Simulation summary

Hf in place of Zr at the 180° domain wall on (010) in polar orthorhombic (Pca21) ZrO2, with the tetragonal pattern kept and the polar layers in register, charge 0, defect at (0, 0, 0) of the non-polar parent's cell, one defect per 54 Å² of wall / PBEsol on r2SCAN+rVV10 geometries (remark: not checked against measurements) / defect binding energy at the domain wall, where positive values favour binding 0.001 eV / magnitude of ΔE between the domains on either side of the wall 0.000 eV
the gas-phase dissociation SiBr2I⁺ → SiBr2 + I⁺ / ωB97M-V//ωB97X-D3(BJ) (remark: not checked against measurements) / E_diss at 0 K 4.15 eV
RhAl (space group Pm-3m), randomly placed Cl atoms on Rh sites, 2.8 per 100 lattice sites, or 6% of the Rh sites, atoms at rest, averaged over directions / PBEsol + Kubo-Greenwood (remark: not checked against measurements; many defects may have changed form on relaxing) / ρ_res 144 micro-ohm cm / residual resistivity per unit defect concentration 51 μΩ cm per % of sites
the reaction CH2C(O)CHC(CH2)O* + O* → CH2C(O)CHC(CH)O* + OH* on Rh(111) / RPBE//rev-vdW-DF2 / activation energy Ea (reference: reactants adsorbed separately) 1.76 eV